First-principles data

DFT (r2SCAN) gives the (010) face of CrB-type YGe [Cmcm, No. 63] a work function of 2.5 eV. DFT (PBEsol) predicts that the (110) face of fluorite-type CuAl2 [Fm-3m, No. 225] has a work function of 4.6 eV. DFT (r2SCAN) predicts that the (111) surface of Nb6RhAl [Pm-3] has a work function of 3.9 eV. r²SCAN+rVV10 gives the (10-1) surface of Nb5Sn2Te2 [C2/m] a work function of 4.0 eV. DFT (r2SCAN) gives the (301) face of tetragonal Ta2IrB2 [P4/mbm, No. 127] a work function of 4.5 eV. r²SCAN+rVV10 predicts that the (102) face of tetragonal BaCuSbF [P4/nmm, No. 129] has a work function of 3.6 eV. DFT (r2SCAN) predicts that the (10-15) face of trigonal Lu3B3N [P-3m1, No. 164] has a work function of 3.1 eV. r²SCAN+rVV10 gives the (211) face of orthorhombic Sc2BiTe [Pbcm, No. 57] a work function of 2.9 eV. DFT (r2SCAN) gives the (001) face of orthorhombic Lu3SiSe2 [Immm, No. 71] a work function of 3.0 eV. DFT (r2SCAN) predicts that the (113) face of tetragonal FeNi2Pt [P4_2/mmc, No. 131] has a work function of 4.8 eV. DFT (PBEsol) predicts that the (101) face of orthorhombic ScMoBC [Cmcm, No. 63] has a work function of 4.0 eV. r²SCAN+rVV10 gives the (010) face of orthorhombic Sn3SbTe2 [Immm, No. 71] a work function of 4.5 eV. DFT (r2SCAN) gives the (310) face of tetragonal Zr5N4 [I4/m, No. 87] a work function of 2.7 eV. DFT (r2SCAN) predicts that the (10-10) face of hexagonal Zr5Al3C [P6_3/mcm, No. 193] has a work function of 4.6 eV. r²SCAN+rVV10 gives the (120) face of orthorhombic LaC2 [Immm, No. 71] a work function of 2.6 eV. DFT (r2SCAN) gives the (101) face of tetragonal Fe2CoRh [P4/mmm, No. 123] a work function of 4.4 eV. DFT (r2SCAN) gives the (21-31) face of rhombohedral Pd2H3 [R-3c, No. 167] a work function of 5.3 eV. DFT (PBEsol) gives the (312) surface of TiNbRu4Ga2 [P4/mmm] a work function of 4.2 eV. r²SCAN+rVV10 gives the (100) surface of SbTe [Fm-3m] a work function of 4.3 eV. DFT (r2SCAN) predicts that the (01-18) face of rhombohedral Ca5Sm2Rh [R-3m, No. 166] has a work function of 3.1 eV. DFT (r2SCAN) predicts that the (203) face of tetragonal RuPt5 [P4/mmm, No. 123] has a work function of 5.2 eV. DFT (r2SCAN) predicts that the (10-12) surface of ScWC2 [P63/mmc] has a work function of 4.5 eV. DFT (r2SCAN) gives the (110) face of cubic Cu3As [I-43d, No. 220] a work function of 4.5 eV. DFT (PBEsol) predicts that the (01-18) face of rhombohedral MoB2 [R-3m, No. 166] has a work function of 4.7 eV. DFT (r2SCAN) gives the (201) face of orthorhombic Sc4S3 [Cmmm, No. 65] a work function of 2.9 eV. DFT (r2SCAN) gives the (110) face of tetragonal CoSc6N4 [I4/mmm, No. 139] a work function of 3.1 eV. DFT (r2SCAN) predicts that the (130) face of orthorhombic GdFeNi2Cu2 [Cmmm, No. 65] has a work function of 3.8 eV. DFT (r2SCAN) predicts that the (101) surface of IrO2 [P42/mnm] has a work function of 5.3 eV. DFT (r2SCAN) gives the (301) face of tetragonal Co8Pt [I4/mmm, No. 139] a work function of 5.0 eV. DFT (r2SCAN) gives the (10-11) face of rhombohedral OsIr3Al4 [R-3m, No. 166] a work function of 4.5 eV. DFT (r2SCAN) predicts that the (11-2) face of monoclinic LaRhPdSn2 [P2_1/m, No. 11] has a work function of 4.0 eV. DFT (r2SCAN) gives the (221) face of tetragonal Li2SiSb [P4/mmm, No. 123] a work function of 3.6 eV.